Within PBEsol + Landauer transport, Ni in fcc Rh (at the Σ7 (321)[1̄11] STGB) (substituted for Rh, areal solute concentration 1.23 atoms/nm²) (remark: the same calculation in r2SCAN missed its lab check on pure metals' clean boundaries; what a magnetic solute adds depends strongly on the functional; the functionals differ on the solute's moment; may not be converged; its magnetic state is unsure) is found to have a specific resistance of one spin channel alone (spin up) of 0.990 fΩ m² and a specific resistance of one spin channel alone (spin down) of 0.990 fΩ m². Mn at the Σ5 (310)[001] symmetric tilt grain boundary in fcc Ir (substituting for Ir, 4.28 solute atoms per nm²) was studied in r²SCAN + Landauer transport (remark: this method missed its lab check on pure metals' clean boundaries; the solute changed the boundary's structure; what a magnetic solute adds depends strongly on the functional; may not be converged), where its specific resistance of one spin channel alone (spin up) equals 1.65 fΩ m² and its specific resistance of one spin channel alone (spin down) equals 1.46 fΩ m². Within LDA + Landauer transport, the (44-81) twin boundary in WC-type TaN (remark: the same calculation in r2SCAN missed its lab check on pure metals' clean boundaries; a lower structure may exist; sensitive to the cell, as the crystal has few channels) is found to have a specific resistance of one spin channel alone (spin up) of 117 fΩ m² and a specific resistance of one spin channel alone (spin down) of 119 fΩ m². Within r²SCAN + Landauer transport, Mn_Ni at the Σ7 (321)[1̄11] STGB in CsCl-type NiAl (boundary loaded with 1.09 solute atoms per nm²) (remark: this method missed its lab check on pure metals' clean boundaries; what a magnetic solute adds depends strongly on the functional; may not be converged) is found to have a specific resistance of one spin channel alone (spin up) of 1.44 fΩ m² and a specific resistance of one spin channel alone (spin down) of 1.78 fΩ m². the Mo_Ni substitutional defect at the (101) twin boundary of MnP-type NiSi (boundary loaded with 1.98 solute atoms per nm²) was studied in LDA + Landauer transport (remark: the same calculation in r2SCAN missed its lab check on pure metals' clean boundaries; a lower structure may exist; the solute changed the boundary's structure; what a magnetic solute adds depends strongly on the functional; the functionals differ on the solute's moment; may not be converged; its magnetic state is unsure), where its specific resistance of one spin channel alone (spin up) equals 4.16 fΩ m² and its specific resistance of one spin channel alone (spin down) equals 4.16 fΩ m².